Simulation summary

Within harmonic transition-state theory on optB88-vdW//rev-vdW-DF2, the elementary step cyclo[CCHCH(O)CHCH]* + O* -> cyclo[CCCHCH(O)CH]* + OH* on the Rh(100) surface (remark: the same calculation in rev-vdW-DF2 missed its lab check on barriers) is found to have a common logarithm of the rate constant of the forward reaction in s⁻¹ per site, at 200 °C and unit coverages of 0.7, a common logarithm of the rate constant of the forward reaction in s⁻¹ per site, at 300 °C and unit coverages of 2.8, a common logarithm of the rate constant of the forward reaction in s⁻¹ per site, at 400 °C and unit coverages of 4.3 and a log10 of the reverse reaction rate per site in s⁻¹ at unit coverages and 300 °C of 3.9.
the reaction Ru(PhEt)* + O* → Ru* + cyclo[C(CH2CH3)CH(O)CHCHCHCH]* on Ru(10-15) (PhEt: ethylbenzene) was studied in harmonic transition-state theory on rev-vdW-DF2 (remark: this method missed its lab check on barriers; an adsorbate's ring lies on the surface, and has nearly left its metal; the barrier may be too low, as DFT didn't follow the whole path; a much lower path may exist; only an estimate, as no saddle converged), where its common logarithm of the rate constant of the forward reaction in s⁻¹ per site, at 200 °C and unit coverages equals -19.4, its common logarithm of the rate constant of the forward reaction in s⁻¹ per site, at 300 °C and unit coverages equals -13.5 and its common logarithm of the rate constant of the forward reaction in s⁻¹ per site, at 400 °C and unit coverages equals -9.4.
the reaction Mo(CH2CHCH2)Cp(CO)2* → MoCp(CO)2* + CH2CHCH2* on Mo(110) precovered with 9.1 NH per nm² (1.75 nm² cell) was studied in harmonic transition-state theory on RPBE//rev-vdW-DF2 (remark: the layer has a lower arrangement that the search missed; the layer rearranges into a higher form than its reference, and a lower one may exist; the barrier may be far too high, as the top wasn't joined to the reactant; no saddle, as the path falls straight to the products; may be too fast, as any rise to the separated fragments isn't counted; the reactant is unbound in this method, so this means little), where its 200 °C forward rate constant, log10(k/s⁻¹) equals 8.7, its 300 °C forward rate constant, log10(k/s⁻¹) equals 9.4 and its 400 °C forward rate constant, log10(k/s⁻¹) equals 10.0.
the reaction CHOH* → CH* + OH* on Al-terminated NiAl(100) was studied in harmonic transition-state theory on optB88-vdW//rev-vdW-DF2 (remark: the same calculation in rev-vdW-DF2 missed its lab check on barriers), where its 200 °C forward rate constant, log10(k/s⁻¹) equals 12.9, its 300 °C forward rate constant, log10(k/s⁻¹) equals 12.9, its 400 °C forward rate constant, log10(k/s⁻¹) equals 13.0 and its log10 of the reverse reaction rate per site in s⁻¹ at unit coverages and 300 °C equals -6.5.
the reaction SiBr3N(CH3)2* → SiBr2N(CH3)2* + Br* on Mo/Si-terminated tetragonal MoSi2(110) was studied in harmonic transition-state theory on RPBE//rev-vdW-DF2 (remark: an adsorbate has partly split; further bonds break past the saddle), where its 200 °C forward rate constant, log10(k/s⁻¹) equals 6.5, its 300 °C forward rate constant, log10(k/s⁻¹) equals 7.2 and its 400 °C forward rate constant, log10(k/s⁻¹) equals 7.8.
Within harmonic transition-state theory on RPBE//rev-vdW-DF2, AlClI* → AlCl* + I* on the Al-terminated D0₂₃ ZrAl3(110) surface is found to have a 200 °C forward rate constant, log10(k/s⁻¹) of 11.4, a 300 °C forward rate constant, log10(k/s⁻¹) of 11.6, a 400 °C forward rate constant, log10(k/s⁻¹) of 11.8 and a log10 of the reverse reaction rate per site in s⁻¹ at unit coverages and 300 °C of 10.8.
the reaction cyclo[C(CHCH2)CHCHCHCH]* → cyclo[C(CCH2)CHCHCHCH]* + H* on Ni-terminated δ-Ni2Si(100) (axes b < a < c) precovered with 15.3 Si per nm² (1.05 nm² cell) was studied in harmonic transition-state theory on optB88-vdW//rev-vdW-DF2 (remark: the same calculation in rev-vdW-DF2 missed its lab check on clean surfaces' barriers; the barrier may be too high, as the path starts above the reactants' lowest state), where its 200 °C forward rate constant, log10(k/s⁻¹) equals -3.6, its 300 °C forward rate constant, log10(k/s⁻¹) equals -0.6 and its 400 °C forward rate constant, log10(k/s⁻¹) equals 1.4.
the reaction SiI3OCH3* → CH3O* + SiI3* on Si-terminated ZrSi2(021) (axes c < a < b) was studied in harmonic transition-state theory on RPBE//rev-vdW-DF2 (remark: the path may rise further; only an estimate, as no saddle converged; further bonds break past the saddle; the reactant is unbound in this method, so this means little), where its 200 °C forward rate constant, log10(k/s⁻¹) equals 8.6, its 300 °C forward rate constant, log10(k/s⁻¹) equals 9.2 and its 400 °C forward rate constant, log10(k/s⁻¹) equals 9.6.
the reaction Al(CH3)3* → Al(CH3)2* + CH3* on Al/Co-terminated CoAl(110) precovered with 6.6 CH3 per nm² (0.91 nm² cell) was studied in harmonic transition-state theory on optB88-vdW//rev-vdW-DF2 (remark: the same calculation in rev-vdW-DF2 missed its lab check on clean surfaces' barriers; the layer rearranges into a higher form than its reference, and a lower one may exist; only an estimate, as no saddle converged; DFT didn't follow the whole path), where its 200 °C forward rate constant, log10(k/s⁻¹) equals -11.1, its 300 °C forward rate constant, log10(k/s⁻¹) equals -7.5, its 400 °C forward rate constant, log10(k/s⁻¹) equals -4.9 and its log10 of the reactive sticking probability at 300 °C, assuming no blocking by the layer equals -18.7.
the reaction Cu(hfac)(cod)* → Cu(hfac)* + cod* on Al-terminated θ-CuAl2(001) precovered with 3.8 CH3 per nm² (1.83 nm² cell, cod: 1,5-cyclooctadiene, hfac: hexafluoroacetylacetonate) was studied in harmonic transition-state theory on r2SCAN+rVV10//rev-vdW-DF2 (remark: the same calculation in rev-vdW-DF2 missed its lab check on clean surfaces' barriers; the surface itself rearranges; a bond is so stretched that an adsorbate may be little more than its pieces; an adsorbed state may be short-lived; it may split as it lands; the saddle has no imaginary mode on a rigid slab; the search may have missed a lower arrangement of the layer; may be too fast, as any rise to the separated fragments isn't counted; further bonds break past the saddle), where its 200 °C forward rate constant, log10(k/s⁻¹) equals 1.8, its 300 °C forward rate constant, log10(k/s⁻¹) equals 3.8 and its 400 °C forward rate constant, log10(k/s⁻¹) equals 5.2.
Within harmonic transition-state theory on optB88-vdW//rev-vdW-DF2, Al(N(CH3)2)Cl* → AlCl* + N(CH3)2* on the Al-terminated Ni2Al3(10-11) surface (remark: the same calculation in rev-vdW-DF2 missed its lab check on barriers) is found to have a 200 °C forward rate constant, log10(k/s⁻¹) of 5.0, a 300 °C forward rate constant, log10(k/s⁻¹) of 6.4, a 400 °C forward rate constant, log10(k/s⁻¹) of 7.4 and a log10 of the reverse reaction rate per site in s⁻¹ at unit coverages and 300 °C of 4.6.
Within harmonic transition-state theory on optB88-vdW//rev-vdW-DF2, H loss from adsorbed Si3H8 to give SiH3SiH2SiH2* and H* on the Ni/Si termination of NiSi(111) after preadsorption of 2.6 PF3/nm² (1.16 nm² cell) (remark: the same calculation in rev-vdW-DF2 missed its lab check on clean surfaces' barriers; an adsorbed state may be short-lived) is found to have a 200 °C forward rate constant, log10(k/s⁻¹) of 9.5, a 300 °C forward rate constant, log10(k/s⁻¹) of 10.1 and a 400 °C forward rate constant, log10(k/s⁻¹) of 10.5.